According to PBEsol, RbRh$_{2}$F$_{6}$ [Fd-3m] has a magnetic moment of 0.11 μB/atom.
At the HSE06+D3 level, LaCuSiTe4 [P4/nbm] shows a formation energy of -0.73 eV/atom.
According to r2SCAN+rVV10, Mn5PtAs2 [Amm2] has a density of 8.27 g/cm³, an energy above competing phases of 59 meV/atom, a cohesive energy of 4.11 eV/atom and a states at Fermi level of 0.41 per eV per atom.
According to r2SCAN+rVV10, Si$_{2}$O$_{3}$NH [R-3m] has a formation energy of -2.21 eV/atom.